DFT results

DFT-r2SCAN run on Au2HgPbTe4 in I-42m (remark: without LO-TO splitting) finished: top optical phonon = 137 cm⁻¹
DFT-PBEsol run on BaHfAs2O8 in C2/m (remark: without LO-TO splitting) finished: top optical phonon = 931 cm⁻¹